Computed values

formula, system, method, remark, result
an isolated pair of neutral Na and Cu atoms, "lowest electronic state found, spin-unrestricted", scalar-relativistic r²SCAN, -, 2M_S at R = 1.3 Å 0.00; 2M_S at R = 1.4 Å 0.00; 2M_S at R = 1.5 Å 0.00; 2M_S at R = 1.6 Å 0.00; 2M_S at R = 1.8 Å 0.00; 2M_S at R = 2 Å 0.00
an isolated pair of neutral Mn and Pd atoms, "lowest electronic state found, spin-unrestricted", scalar-relativistic r²SCAN, -, 2M_S at R = 0.6 Å 1; 2M_S at R = 0.7 Å 3; 2M_S at R = 0.8 Å 3; 2M_S at R = 0.9 Å 3; 2M_S at R = 1.1 Å 1; 2M_S at R = 1.2 Å 1
isolated Cu⁰–In⁰ atom pair, "lowest electronic state found, unrestricted calculation", scalar-relativistic Hartree-Fock, unlike r2SCAN's, 2M_S at R = 1.6 Å 2; 2M_S at R = 1.8 Å 2; 2M_S at R = 2 Å 2
an isolated pair of neutral As and Tc atoms, "lowest electronic state found, spin-unrestricted", scalar-relativistic r²SCAN, -, 2M_S at R = 1.5 Å 2; 2M_S at R = 1.6 Å 2; 2M_S at R = 1.8 Å 2; 2M_S at R = 2 Å 4
isolated Be⁰–Na⁰ atom pair, "lowest electronic state found, unrestricted calculation", scalar-relativistic r²SCAN, -, 2M_S at R = 0.25 Å 3; 2M_S at R = 0.3 Å 3; 2M_S at R = 0.35 Å 3; 2M_S at R = 0.4 Å 1; 2M_S at R = 0.45 Å 1; 2M_S at R = 0.5 Å 1
isolated Sr⁰–Hf⁰ atom pair, "lowest electronic state found, unrestricted calculation", scalar-relativistic ωB97M-V, unlike r2SCAN's, 2M_S at R = 1 Å 2; 2M_S at R = 1.2 Å 0.00; 2M_S at R = 2 Å 0.00; 2M_S at R = 2.2 Å 0.00
isolated He⁰–Sc⁰ atom pair, "lowest electronic state found, unrestricted calculation", scalar-relativistic r²SCAN, "spin-contaminated, so the true ground state's may differ", 2M_S at R = 3.25 Å 1; 2M_S at R = 3.5 Å 1
isolated Sc⁰–Rh⁰ atom pair, "lowest electronic state found, unrestricted calculation", scalar-relativistic PBE0, unlike r2SCAN's, 2M_S at R = 0.45 Å 2; 2M_S at R = 0.5 Å 2
an isolated pair of neutral Mg and Co atoms, "lowest electronic state found, spin-unrestricted", scalar-relativistic Hartree-Fock, unlike r2SCAN's, 2M_S at R = 2 Å 5; 2M_S at R = 2.2 Å 5
isolated Rh⁰–Ba⁰ atom pair, "lowest electronic state found, unrestricted calculation", scalar-relativistic Hartree-Fock, unlike r2SCAN's, 2M_S at R = 0.6 Å 5
an isolated pair of neutral Sc and Cu atoms, "lowest electronic state found, spin-unrestricted", scalar-relativistic r²SCAN, -, 2M_S at R = 0.6 Å 2; 2M_S at R = 0.7 Å 2; 2M_S at R = 0.8 Å 2; 2M_S at R = 0.9 Å 2; 2M_S at R = 1 Å 2; 2M_S at R = 1.1 Å 2
isolated F⁰–Ne⁰ atom pair, "lowest electronic state found, unrestricted calculation", scalar-relativistic r²SCAN, -, 2M_S at R = 0.7 Å 1; 2M_S at R = 0.8 Å 1; 2M_S at R = 0.9 Å 1; 2M_S at R = 1 Å 1; 2M_S at R = 1.1 Å 1; 2M_S at R = 1.2 Å 1